Computed values

Task: estimate the vdW-DF2 result for the (001) surface of tetragonal CrBr<sub>2</sub> (chromium dibromide) in P4<sub>2</sub>/mnm, tetragonal (9.4 Å film).
Answer: net magnetic moment μ 1.3 μ_B/atom

Q: What does r²SCAN give for a monoclinic CoTi<sub>2</sub>Se<sub>4</sub>(110) slab in C2/m, monoclinic (10.0 Å film)?
A: The net magnetic moment μ is 0.4 μ_B/atom.

Task: estimate the revTPSS result for a rhombohedral FrCrSe<sub>2</sub>(11-20) slab in R3m, rhombohedral (7.7 Å film).
Answer: net magnetic moment μ 0.8 μ_B/atom

Task: estimate the PBEsol result for rhombohedral Mn<sub>3</sub>Ge<sub>2</sub> in R-3m, rhombohedral.
Answer: net magnetic moment μ 0.6 μ_B/atom